DFT results

## orthorhombic Sb2Se3 (Pnma), Cu on Sb's site, on the 4c site with 5 Se neighbours at a mean 2.84 Å
HSE06 results
remark: this charge state isn't settled
nearest-neighbor Cu-Se distance (charge state +4): 2.35 angstrom
Cu dopant offset from the lattice site at q = +4: 2.08 angstrom
nearest-neighbor Cu-Se distance (charge state +2): 2.43 angstrom
Cu dopant offset from the lattice site at q = +2: 1.77 angstrom
nearest-neighbor Cu-Se distance (charge state -2): 2.36 angstrom
Cu dopant offset from the lattice site at q = -2: 1.09 angstrom